Simulation summary

We ran r2SCAN meta-GGA on Cu2SbSn (P-6m2) and found that its density of states N(E) averaged over approximately E_F ± 0.4 eV is 0.361 states/eV per atom and its ω_max(Γ) of the simulation cell is 218.4 cm-1.
When GeInRu3Si (I4/mmm) is calculated with DFT (PBEsol), the density of states N(E) averaged over approximately E_F ± 0.4 eV is 0.493 states/eV per atom, the VRH shear modulus G is 78.89 GPa, the polycrystalline Young's modulus (Hill) is 211.3 GPa, the elastic stiffness c11 is 336.5 GPa, the elastic stiffness c12 is 197.8 GPa and the elastic stiffness c13 is 150.2 GPa.
When damiaoite (In2Pt) is calculated with r2SCAN meta-GGA (remark: doubtful), the density of states N(E) averaged over approximately E_F ± 0.4 eV is 0.328 states/eV per atom.
When NbW4 (P-1) is calculated with r2SCAN+SOC, the density of states N(E) averaged over approximately E_F ± 0.4 eV is 0.382 states/eV per atom.
When Ta4AlGe (I422) is calculated with HSE06 hybrid DFT, the density of states N(E) averaged over approximately E_F ± 0.4 eV is 0.448 states/eV per atom and the ω_max(Γ) of the simulation cell is 431.2 cm-1.
When AgAlCuGaO4 (I-4) is calculated with vdW-DF, the density of states N(E) averaged over approximately E_F ± 0.4 eV is 0.611 states/eV per atom.
When AgSn4 (Ccce) is calculated with DFT-LDA, the density of states N(E) averaged over approximately E_F ± 0.4 eV is 0.439 states/eV per atom and the ω_max(Γ) of the simulation cell is 157.5 cm-1.
We ran DFT-LDA on Ta3Sn2PbSe6 (P-62m) and found that its density of states N(E) averaged over approximately E_F ± 0.4 eV is 0.434 states/eV per atom.
We ran DFT-LDA on HfInN2 (P4/mmm) and found that its density of states N(E) averaged over approximately E_F ± 0.4 eV is 0.264 states/eV per atom and its ΔE_mix vs. Fm-3m HfN and Fm-3m InN is 211.9 meV per atom.
We ran r2SCAN meta-GGA on LaSr4Zn (P4/mmm) and found that its density of states N(E) averaged over approximately E_F ± 0.4 eV is 1.294 states/eV per atom.
We ran r2SCAN meta-GGA on Bi6CaSr3 (C2) and found that its density of states N(E) averaged over approximately E_F ± 0.4 eV is 0.394 states/eV per atom, its VRH shear modulus G is 16.98 GPa, its polycrystalline Young's modulus (Hill) is 44.37 GPa, its ω_max(Γ) of the simulation cell is 148.8 cm-1, its ΔE_mix vs. Immm Ca2Bi3 and Immm Sr2Bi3 is 4.361 meV per atom and its Hill-averaged Poisson ratio is 0.307.
When Ge4Pb3 (R-3m) is calculated with r2SCAN meta-GGA, the density of states N(E) averaged over approximately E_F ± 0.4 eV is 0.154 states/eV per atom.
When AgB2CuSe4 (P-1) is calculated with r2SCAN+SOC, the density of states N(E) averaged over approximately E_F ± 0.4 eV is 0.187 states/eV per atom.
When AuCaCuSi2 (F222) is calculated with r2SCAN+D3(BJ), the density of states N(E) averaged over approximately E_F ± 0.4 eV is 0.294 states/eV per atom.
When CoPt4Zn (P4/mmm) is calculated with HSE06 hybrid DFT, the density of states N(E) averaged over approximately E_F ± 0.4 eV is 0.351 states/eV per atom, the DOS spin polarization near E_F is -5.80 % and the largest local magnetic moment (spin contribution) is 2.461 μ_B.
When AlBaGa2Si (I4mm) is calculated with r2SCAN meta-GGA, the density of states N(E) averaged over approximately E_F ± 0.4 eV is 0.253 states/eV per atom, the ω_max(Γ) of the simulation cell is 350.6 cm-1 and the ΔE_mix vs. I4mm BaGa3Si and I4mm BaAl3Si is 0.315 meV per atom.
We ran DFT (PBEsol) on B4In2N3P3 (C222) and found that its density of states N(E) averaged over approximately E_F ± 0.4 eV is 0.222 states/eV per atom.
We ran r2SCAN meta-GGA on SSe3W2 (P-3m1) and found that its density of states N(E) averaged over approximately E_F ± 0.4 eV is 0.437 states/eV per atom.
We ran HSE06+D3(BJ) on Al2HfN2 (C2/m) and found that its density of states N(E) averaged over approximately E_F ± 0.4 eV is 0.252 states/eV per atom.
When BCoFe (Ima2) is calculated with HSEsol, the density of states N(E) averaged over approximately E_F ± 0.4 eV is 0.341 states/eV per atom, the DOS spin polarization near E_F is -36.44 %, the largest local magnetic moment (spin contribution) is 3.073 μ_B and the ΔE_mix vs. I4/mcm Fe2B and I4/mcm Co2B is -39.85 meV per atom.
We ran r2SCAN meta-GGA on Lu2S4Sc (Cm) and found that its density of states N(E) averaged over approximately E_F ± 0.4 eV is 0.276 states/eV per atom, its ω_max(Γ) of the simulation cell is 352.5 cm-1 and its ΔE_mix vs. C2/m Sc3S4 and C2/m Lu3S4 is 0.382 meV per atom.
When Mn2S6Ta (C2/m) is calculated with optB86b-vdW, the density of states N(E) averaged over approximately E_F ± 0.4 eV is 0.425 states/eV per atom, the DOS spin polarization near E_F is -62.76 % and the largest local magnetic moment (spin contribution) is 2.555 μ_B.
When NbPt3Ru6Ta2 (C2/m) (pressurized to 2 GPa) is calculated with r2SCAN+rVV10+SOC, the density of states N(E) averaged over approximately E_F ± 0.4 eV is 0.675 states/eV per atom.
We ran DFT-LDA on AuGe2Ni2Rh (P4mm) and found that its density of states N(E) averaged over approximately E_F ± 0.4 eV is 0.267 states/eV per atom.